At the DFT-PBEsol level, Cd4SnS2Se3 in R-3m shows a computed band gap of 0.0 eV.